Computed values

At the r2SCAN + SOC + Boltzmann transport with a constant mean free path level, Nb3Ni2Si [Fd-3m] (r2SCAN-relaxed structure) (remark: the same calculation in r2SCAN missed its lab check; may not be converged) shows an ordinary RH at 295 K (low-field limit, negative if electron-like) of -6.47 ×10⁻¹⁰ m³/C.